Task: estimate the r²SCAN+U result for MgVO2 [No. 166].
Answer: in-plane electron effective mass m*_ab 0.41 m_0 and m_e* along c 0.41 m_0